First-principles data

transition-state theory on rev-vdW-DF2//r²SCAN+rVV10 gives the reaction Hf(NMe2)4 → HfC8H24N4(H)* (in which the surface's O-H bond parts, with what it took from the surface in brackets; Hf(NMe2)4 = tetrakis(dimethylamido)hafnium) at a full inhibitor layer of bis(dimethylamino)dimethylsilane (bound by SiMe2(NMe2)2 + H* → SiC4H12N* + C2H7N; 1.7 per nm²) on amorphous HfO2 with 6.7 OH per 100 Å² of surface (cell footprint 1.19 nm², gas pressure set to 10 Pa) (remark: not checked against measurements; a product has no bond to the surface, and might desorb; one patch of a glass that a learned potential made; the product can fall back, so it assumes a further step that takes 1 s; with estimated vibrations) a log10 of the net rate per site in s⁻¹, ignoring competing reactions (150 °C) of -21.6, a log10 of the net rate per site in s⁻¹, ignoring competing reactions (250 °C) of -21.5 and a log10 of the net rate per site in s⁻¹, ignoring competing reactions (350 °C) of -21.4. r²SCAN on HSE06 geometries gives a Zn_Al center in alpha-alumina (charge 0, spin 1/2, about C1 symmetry, nucleus: O with 3 Al at 1.83 to 1.94 Å and 1 Zn at 2.12 Å, 2.6 Å from the atom with the most spin) (remark: in a test radical the isotropic part was over 25% off the all-electron value) an isotropic ¹⁷O hyperfine coupling a of -2.66 MHz and an axial ¹⁷O hyperfine coupling b (A∥ = a + 2b) of -7.30 MHz. DFT-r2SCAN gives an O vacancy with added H and F near the a-SiO2/a-InGaZnO4 interface (model 2) (at a depth of 0.4 Å in amorphous SiO2 from interface 1) (remark: one site in one model; includes a wider rearrangement of the stack; its depth differs with its charge; not checked against measurements) a binding energy (positive if bound) relative to a free H atom and a free F atom (charge +2 before and after) of 10.30 eV, a binding energy (positive if bound) relative to a free H atom and a free F atom (Fermi level at the VBM of amorphous InGaZnO4) of 10.30 eV, a binding energy (positive if bound) relative to a free H atom and a free F atom (Fermi level at mid-gap of amorphous InGaZnO4) of 10.28 eV and a binding energy (positive if bound) relative to a free H atom and a free F atom (Fermi level at the CBM of amorphous InGaZnO4) of 8.77 eV. DD-r²SCAN gives a P_Si center in zircon-type hafnium silicate (spin-polarized, total moment 1 μB at charge state 0 and 0 μB at charge state -1) (remark: one charge is never the lowest (negative U); it has rearranged away from the named sites) a mass-weighted displacement ΔQ between the charge states (0/-1) of 7.64 amu^½ Å and a largest displacement of an atom between the charge states (0/-1) of 0.97 Å. DFT-HSE06 gives interstitial H next to interstitial H in MgO [Fm-3m] (charge +1, spin 1/2, about D2h symmetry, nucleus: Mg with 6 O at 2.03 to 2.14 Å, 2.03 Å from the atom with the most spin, mean of 4 alike) (remark: this charge is never the stable one) a quadrupole coupling eQVzz/h of ²⁵Mg of -3.60 MHz, a field-gradient asymmetry η of 0.69, a net spin on the atom (in its Voronoi cell) of 0.005 electrons, a net s spin on the atom (in its PAW sphere) of 0.001 electrons, a net p spin on the atom (in its PAW sphere) of 0.001 electrons and a net d spin on the atom (in its PAW sphere) of 0.001 electrons. HSE06-D3//r²SCAN+rVV10 predicts that AlMe2F adsorbed on α-cristobalite SiO2(101) with 4.9 single silanols per nm² (molecular adsorption, coverage 0.61 nm⁻²) (remark: the same calculation in r2SCAN+rVV10 missed its lab check; counts from the monomer, though the vapour can be largely dimers) has an adsorption energy (negative if bound) of -1.59 eV. r²SCAN+rVV10 predicts that the reaction HfCl3* → HfCl2* + Cl* (further dissociation; following HfCl4 → HfCl3* + Cl*; the grafted Hf is bonded to three O of the surface) on bare a-InGaZnO4 (in-plane supercell area of 1.16 nm²) (remark: one patch of a glass that a learned potential made) has a highest occupied level of the slab (before the step, relative to vacuum) of -7.49 eV and a lowest unoccupied level of the slab (before the step, relative to vacuum) of -5.67 eV. DFT-PBEsol predicts that the band of the wag of H bonded to Ge and Si (mixed with the torsion of GeH2 bonded to Ge; one mode per cell) at the reacting site after the step Ge2H6(g) → Ge2H5* + H* (at neighbouring atoms of two dimers in one row (bare Si and bare Si)) on bare silicon (001) surface with a 2×1 reconstruction (in-plane cell area of 2.4 nm²) (remark: not checked against measurements; the product may have lower forms; rough, from few k-points) has an infrared intensity (per cell, summed over both in-plane directions) of 18 km/mol.